First-principles data

Formula  Space group  System  Method  Remark  Formation enthalpy [eV/atom]
AsP  C2/m  2D slab, 1 layer  vdW-DF  doubtful: it includes the strain energy of another functional's geometry  0.1
Lu4Te3S2O2  C2  -  DFT-LDA  doubtful: it includes the strain energy of another functional's geometry  -2.1